Task: estimate the r²SCAN+rVV10 result for a (0 0 1)-oriented monoclinic Sn2Te5 surface (C2/m).
Answer: surface energy σ 0.28 J/m2

Q: What does r2SCAN give for a (0 1 1)-oriented orthorhombic InAl2P3 surface (Imm2) (remark: may be polar)?
A: The surface energy σ is 1.16 J/m2.

Task: estimate the r2SCAN result for a (0 0 1)-oriented tetragonal NaBa4Al2B8O18Br3 surface (P42nm).
Answer: surface energy σ 1.02 J/m2

Task: estimate the r2SCAN result for a (10-11)-oriented hexagonal Au2Ga2Sn surface (P63/mmc).
Answer: surface energy σ 0.78 J/m2